Computed values

- 1T-PdTe2(0001) deposited on rock-salt MgO(100): r²SCAN+rVV10 with HSE06 band edges (remark: this method failed a lab check: a barrier's change between two metals on one substrate) electron injection barrier 4.62 eV, hole injection barrier 2.07 eV
- Sb/InAlP2(001) contact: r²SCAN with HSE06 band edges (remark: this method failed a lab check: a barrier's change between two contacts on one III–V crystal; this method failed a lab check: a barrier's change between two nitrides or other such compounds on Si or Ge) electron injection barrier 1.13 eV, hole injection barrier 1.10 eV
- Zr5Si3 on ZnS(001): r²SCAN with HSE06 band edges (remark: this method failed a lab check: a barrier's change between two contacts on one III–V crystal; this method failed a lab check: a barrier's change between two nitrides or other such compounds on Si or Ge) electron injection barrier 1.19 eV, hole injection barrier 2.17 eV
- tetragonal Ta2B(001) deposited on cubic AlAs(100): r²SCAN+rVV10 with HSE06 band edges (remark: this method failed a lab check: a barrier's change between two metals on one substrate) electron injection barrier 1.08 eV, hole injection barrier 0.900 eV
- TiGe2/BeTe(001) contact: r²SCAN with HSE06 band edges (remark: this method failed a lab check: a barrier's change between two contacts on one III–V crystal; this method failed a lab check: a barrier's change between two nitrides or other such compounds on Si or Ge) electron injection barrier 1.79 eV, hole injection barrier 0.622 eV
- Ca on Ge(111): r²SCAN with HSE06 band edges electron injection barrier 0.632 eV, hole injection barrier 0.0207 eV
- orthorhombic ScGe2(010) deposited on hexagonal GaN(11-20): r²SCAN+rVV10 with HSE06 band edges (remark: this method failed a lab check: a barrier's change between two metals on one substrate) electron injection barrier 0.521 eV, hole injection barrier 2.68 eV
- fcc Ag(111) deposited on cubic La2Hf2O7(110): r²SCAN+rVV10 with HSE06 band edges (remark: this method failed a lab check: a barrier's change between two metals on one substrate) electron injection barrier 2.59 eV, hole injection barrier 3.31 eV
- amorphous BeO/GaN heterojunction: r²SCAN with hybrid band edges (remark: a learned potential made the glass; this method failed a lab check: barrier for electrons) ΔEc (BeO relative to GaN) 3.13 eV
- RuO2/ZnTe(001) contact: r²SCAN with HSE06 band edges (remark: this method failed a lab check: a barrier's change between two contacts on one III–V crystal; this method failed a lab check: a barrier's change between two nitrides or other such compounds on Si or Ge) electron injection barrier 1.92 eV, hole injection barrier 0.0352 eV
- cubic ScPt(110) deposited on orthorhombic SrSnO3(001): r²SCAN+rVV10 with HSE06 band edges (remark: this method failed a lab check: a barrier's change between two metals on one substrate) electron injection barrier 0.129 eV, hole injection barrier 3.45 eV
- P63/mmc Cr2AlC(0001) on F-43m BAs(110): r²SCAN+rVV10 with HSE06 band edges (remark: this method failed a lab check: a barrier's change between two metals on one substrate) electron injection barrier 1.34 eV, hole injection barrier 0.410 eV
- single-layer PtTe2 contacted by Co(10-10): r²SCAN+rVV10 with HSE06 band edges (remark: this method failed a lab check: a barrier's change between two contacts, against spectra) electron injection barrier 0.928 eV, hole injection barrier -0.277 eV
- fcc Pt(111) deposited on hexagonal MoTe2(0001): r²SCAN+rVV10 with HSE06 band edges (remark: this method failed a lab check: a barrier's change between two metals on one substrate) electron injection barrier 0.536 eV, hole injection barrier 0.672 eV; vs experiment: Pt on MoTe2: Schottky barrier for holes 40 meV (exfoliated channel, flat-band condition, thermionic emission)
- L21 Co2FeAl(100) deposited on tetragonal MgH2(100): r²SCAN+rVV10 with HSE06 band edges (remark: this method failed a lab check: a barrier's change between two metals on one substrate) electron injection barrier 1.78 eV, hole injection barrier 3.10 eV
- fcc Ag(100) deposited on trigonal La2O2S(0001): r²SCAN+rVV10 with HSE06 band edges (remark: this method failed a lab check: a barrier's change between two metals on one substrate) electron injection barrier 1.81 eV, hole injection barrier 2.27 eV
- fcc Al(111) deposited on rhombohedral BaSnF6(10-10), lattice match 4: r²SCAN+rVV10 with HSE06 band edges (remark: this method failed a lab check: a barrier's change between two metals on one substrate) electron injection barrier 0.291 eV, hole injection barrier 7.46 eV
- monolayer BiOI on Rh(111): r²SCAN+rVV10 with HSE06 band edges (remark: this method failed a lab check: a barrier's change between two contacts, against spectra) electron injection barrier -0.359 eV, hole injection barrier 2.41 eV
- Ga/CdSe(10-10) contact: r²SCAN with HSE06 band edges (remark: this method failed a lab check: a barrier's change between two contacts on one III–V crystal; this method failed a lab check: a barrier's change between two nitrides or other such compounds on Si or Ge) electron injection barrier -0.175 eV, hole injection barrier 1.59 eV
- hexagonal Ho(10-11) deposited on fluorite CaF2(111): r²SCAN+rVV10 with HSE06 band edges (remark: this method failed a lab check: a barrier's change between two metals on one substrate; 4f levels left out) electron injection barrier 1.81 eV, hole injection barrier 7.68 eV
- Rh2Ge/Ge(001) contact: r²SCAN with HSE06 band edges electron injection barrier 0.669 eV, hole injection barrier -0.0163 eV
- monolayer WSi2N4 on Re(0001): r²SCAN+rVV10 with HSE06 band edges (remark: this method failed a lab check: a barrier's change between two contacts, against spectra) electron injection barrier 0.898 eV, hole injection barrier 1.80 eV
- orthorhombic Ru4Si3(001) deposited on cubic ZnS(100): r²SCAN+rVV10 with HSE06 band edges (remark: this method failed a lab check: a barrier's change between two metals on one substrate) electron injection barrier 2.00 eV, hole injection barrier 1.41 eV
- hexagonal MnSb(10-10) deposited on cubic BaZrO3(100), lattice match 2: r²SCAN+rVV10 with HSE06 band edges (remark: this method failed a lab check: a barrier's change between two metals on one substrate) electron injection barrier 1.78 eV, hole injection barrier 2.89 eV